AlIn₅P₃As₃ (Cm) / DFT (PBEsol) (remark: doubtful: it includes the strain energy of another functional's geometry) / formation energy referenced to the Cm phases of Al₂PAs and In₂PAs: 4.055 meV atom⁻¹